formula; symmetry; case; functional; remark; result
CaK2IBr3; Cm; +3% uniaxial strain along [010]; r2SCAN; -; "first-shell I bond distance (max.) 3.104 angstrom; average strain perpendicular to the loading direction -0.904 %"
SnSr2I6; C2/m; +3% biaxial strain in the (001) plane; r²SCAN+D3(BJ); -; "first-shell I bond distance (max.) 3.303 angstrom; perpendicular strain ε⊥ along the (001) normal -2.176 %"
GaBrI2; C2/m; at 3 GPa; HSE06+D3; -; "first-shell I bond distance (max.) 2.468 angstrom; ΔV/V -23.39 %"
Li2TeIBr5; Cm; -1% uniaxial strain along [100]; HSE06+D3; -; "first-shell I bond distance (max.) 3.040 angstrom; average strain perpendicular to the loading direction 0.255 %"
iodine bromide; P21/c; at 4 GPa; rVV10; -; "first-shell I bond distance (max.) 2.944 angstrom; ΔV/V -15.10 %"
Tl2CaI4; C2/m; -3.6% uniaxial strain along [010], other dimensions held; PBEsol; doubtful; first-shell I bond distance (max.) 3.459 angstrom